According to r2SCAN, monoclinic Si₃Ge₅ (space group Pm) has a mean distance from the Si site to its 4 nearest neighbours of 2.398 Å.
According to PBE, In2Si2O7 (space group C2/m) has a mean distance from the Si site to its 4 nearest neighbours of 1.643 Å.